Crystal, Symmetry, Theory, Nearest-neighbour bond length d(Mo–O) [Å], Nearest-neighbour bond length d(Ca–O) [Å], Nearest-neighbour bond length d(Ra–O) [Å], Nearest-neighbour bond length d(Sr–O) [Å]
RaSrCaMoO6, F-43m, DFT (r2SCAN), 1.92, 2.27, 2.97, 2.97